Calculated properties

Crystal  System  Theory  Remark  Result
amorphous InGaO_x (In/Ga = 3/1)  O atom (bonded to 3 In and 1 Ga; 3.84 Å from the defect) at interstitial H (charge -1; as a hydroxyl; nearest metals In at 2.7 Å, In at 2.7 Å, In at 2.7 Å, In at 2.8 Å and In at 2.9 Å)  HSE06 on r²SCAN geometries  such values missed their lab check; a learned potential made the glass; it may ionize in a larger cell; metals trap two of the electrons, and in HSE06 such forms are almost never as stable as charge +1  ¹⁷O NMR quadrupolar coupling parameter C_Q -2.24 MHz
aqueous silicon–hydrogen bond oxidation in the SiH(SiH3)2–H cluster model of Si with Cl2 as the oxidizer  oxidation in a single elementary step, 1 molar etchant, 3 more waters included explicitly  ωB97M-V/SMD//B3LYP-D4  this method missed its lab check  gas-phase electronic energy component of the Gibbs free energy of activation at 25 °C 0.0 kJ mol⁻¹; solvation part of ΔG_act (continuum model, T = 25 °C) 0.9 kJ mol⁻¹; ΔZPVE term in ΔG‡ (25 °C) 3.2 kJ mol⁻¹; thermal enthalpy correction to ΔG‡ (excluding ZPE) at 25 °C 1.7 kJ mol⁻¹; ΔG‡ − ΔH‡ at 25 °C (entropic term, −TΔS‡) 47.0 kJ mol⁻¹
Ni self-interstitial diffusion along the Σ5(310)[001] symmetric tilt grain boundary of CsCl-type NiAl  -  RPBE  not checked against measurements  segregation energy of the defect from the NiAl lattice interior (negative = trapped at the boundary) -3.33 eV
a-HfO2 with 6.7 F/nm²  reaction F* + aniline → NHPh* + HF, at a gas pressure of 10 Pa, in a 1.19 nm² simulation cell  transition-state theory on r²SCAN+rVV10  this method missed its lab check on sticking probabilities; one patch of a glass that a learned potential made; the slab has a lower form  log10 of the rate constant of the reverse reaction in s⁻¹ at 250 °C 6.4; log10 of the fraction of impinging molecules that react at 250 °C -12.1
O at an interstitial site in amorphous In-Ga-Zn oxide (In:Ga:Zn = 1:1:4 at. ratio)  at a site where it rests at charge 0 as a peroxide ion, with O bonded to Zn at 2.02 Å, Zn at 2.06 Å, In at 2.62 Å, and O bonded to Zn at 2.03 Å, Zn at 2.05 Å, Zn at 2.10 Å, Fermi level at the conduction band minimum, against ½O2  HISS  a learned potential made the glass; not checked against measurements, and a related check on crystals missed; a single hole may be bound too weakly; one site in one model  formation energy at charge -1 -0.04 eV
interfacial Cu in the Al(111)/Ti-TiN(111) coincidence interface (Ti-terminated TiN)  0.90 nm² of interface per solute atom, surface cell ratio 13:12, relative rotation 16.1°, residual TiN strain -1.7% / -1.7%  GGA-PBEsol  not checked against measurements; an idealized interface, with no sites tried inside the TiN  ΔE_seg for the most stable segregation site, bulk Al substitutional reference (negative = attractive) -0.16 eV
isolated neutral N–Xe atom pair  lowest electronic state found, classical scattering, repulsive part of the potential, vs. center-of-mass energy  scalar-relativistic r²SCAN  not checked against measurements  cross section for momentum transfer at an energy of 100 eV 3.20 Å²; cross section for momentum transfer at an energy of 300 eV 1.85 Å²; cross section for momentum transfer at an energy of 1000 eV 0.873 Å²; cross section for momentum transfer at an energy of 3000 eV 0.388 Å²
gas-phase DEA reaction GaF(NH2) + e⁻ → Ga(NH2) + F⁻  -  B2GP-PLYP-D3(BJ)//ωB97X-D3(BJ)  not checked against measurements  thermodynamic energy threshold E_thr at 0 K 0.16 eV
2H-aluminum nitride  V_N defect, net magnetization 0 μB (q = -1), 1 μB (q = -2)  r²SCAN  the spin is unsure; a lower electronic state was found; the carrier changes its orbital on the way; a real capture probably passes through an excited state; such barriers missed their lab check, and real ones can be far lower  Marcus electron-capture barrier, q = -1 0.13 eV
amorphous In-Ga-Zn oxide (In:Ga:Zn = 1:1:2)  In atom (with a share of the trapped electrons; neighbours O at 2.13, 2.16, 2.22 and 2.28 Å; nearest metal In at 2.94 Å; 2.8 Å from the defect) at interstitial H (charge -1; as a hydroxyl; nearest metals Zn at 2.3 Å, In at 2.5 Å, In at 2.8 Å, Zn at 2.8 Å and Ga at 3.1 Å)  LAK on r²SCAN geometries  such values missed their lab check, which had only other elements; a learned potential made the glass; it may ionize in a larger cell; metals trap two of the electrons, and in HSE06 such forms are almost never as stable as charge +1; includes a lasting rearrangement of the glass  nuclear quadrupole interaction constant C_Q(¹¹⁵In) 172 MHz; electric-field-gradient (EFG) asymmetry η 0.32
amorphous In-Ga-Zn oxide (In:Ga:Zn = 3:1:1)  O atom (neighbours In at 2.07 Å (which has 5 O), In at 2.10 Å (5 O), In at 2.24 Å (6 O), In at 2.33 Å (6 O)), defect-free, quenched sample 1  r²SCAN ΔSCF  not checked against measurements; a learned potential made the glass  O 1s XPS binding energy shift vs. the mean over O atoms in the defect-free film 0.03 eV
single N-for-O substitution in an amorphous oxide with cation composition In:Ga:Zn = 3:2:1  charge +1, as N bonded to an O, with O bonded to In at 2.08 Å, In at 2.32 Å, and N bonded to Ga at 1.95 Å, Zn at 2.01 Å, In at 2.29 Å  r²SCAN  a learned potential made the glass  O–N bond distance 1.524 Å; ω_max of the defect (harmonic, host fixed) 752 cm⁻¹; Bader charge on that O atom -0.88 e; Bader charge on that N atom -0.86 e